{"compound": "tin zinc oxide glass (Sn₀.₆₁Zn₀.₃₉O₁.₆₁)", "method": "r²SCAN+rVV10", "remark": "a learned potential made the glass", "harmonic heat capacity at 100 K [J/(g K)]": 0.177, "harmonic heat capacity at 150 K [J/(g K)]": 0.260, "harmonic heat capacity at 200 K [J/(g K)]": 0.324, "harmonic heat capacity at 250 K [J/(g K)]": 0.371, "harmonic heat capacity at 300 K [J/(g K)]": 0.405, "harmonic heat capacity at 400 K [J/(g K)]": 0.449}
{"compound": "Si₀.₆₈Al₀.₁₉Zr₀.₁₃Ox glass", "method": "r²SCAN+rVV10", "remark": "a learned potential made the glass; the cells have voids", "harmonic heat capacity at 500 K [J/(g K)]": 0.872, "harmonic heat capacity at 600 K [J/(g K)]": 0.925}
{"compound": "Al-Si-O-N glass (cation ratio Al:Si = 80:20, N/(N+O) = 0.5)", "method": "r²SCAN+rVV10", "remark": "a learned potential made the glass", "harmonic heat capacity at 500 K [J/(g K)]": 0.997, "harmonic heat capacity at 600 K [J/(g K)]": 1.06}
{"compound": "glassy Fe–Si–P (79 at.% Fe, 5 at.% Si and 16 at.% P)", "method": "r2SCAN meta-GGA", "remark": "a learned potential made the glass", "harmonic heat capacity at 500 K [J/(g K)]": 0.476, "harmonic heat capacity at 600 K [J/(g K)]": 0.481}